DFT results

DFT-PBEsol predicts that MgLa$_2$Al (Fm$\bar{3}$m) (on the lattice of MgY2Al) (remark: without LO-TO splitting) has a top zone-centre optical mode of 248 cm-1. DFT-PBEsol gives AgCu (Pm$\bar{3}$m) a heat of formation of 0.12 eV atom⁻¹. SOGGA predicts that CaGe2Br6 (R-3m) has a m$_h$* (harmonic average over directions) of 2.046 m_0. PBEsol+DMFT predicts that FeCo$_2$PdN (P4/mmm) (+3.38% shear strain between [110] and [001]) has a maximum dynamically screened moment of a d shell in the paramagnetic state of 2.501 μ_B and an instantaneous d-shell moment (maximum over sites) of 2.752 μ_B. DFT (r2SCAN) predicts that LaHf$_2$Cd$_3$In$_6$ (C2/m) has a heat of formation of -0.27 eV atom⁻¹. r²SCAN+rVV10 gives NbFeCoSi (F$\bar{4}$3m) a density of states N(E) averaged over approximately E$_F$ ± 0.2 eV of 0.221 states/eV per atom, a Fermi-surface average of v$_F$ of 2.792 10⁵ m/s, a spin polarization near E$_F$ of 96.58 % and a largest single-site spin moment (m$_{max}$) of 1.251 μ_B. DFT-PBEsol predicts that ScTaO4 (Pnc2) has a heat of formation of -3.25 eV atom⁻¹. MS0 gives Mg$_2$Sc$_6$NO (Fm$\bar{3}$m) (remark: doubtful: the average over energy may be far from the value at the Fermi level itself, and can even change the other way) a density of states N(E) averaged over approximately E$_F$ ± 0.2 eV of 0.439 states/eV per atom. AM05 predicts that Ga2SnTe4 (C2/m) (on the lattice of Ga2GeTe4) has a density of states N(E) averaged over approximately E$_F$ ± 0.2 eV of 0.336 states/eV per atom. DFT (LDA) predicts that ordered HgSe$_{0.75}$Te$_{0.25}$ (R3m) has a cell volume per atom of 29.5 A^3/atom. PET-OMAD-S (machine-learned potential) predicts that LaPtGa$_3$ (I4mm) has a cell volume per atom of 19.5 A^3/atom. DFT (LDA) predicts that GaAl$_2$BAs$_4$ (P3m1) has a compression modulus of 84 GPa.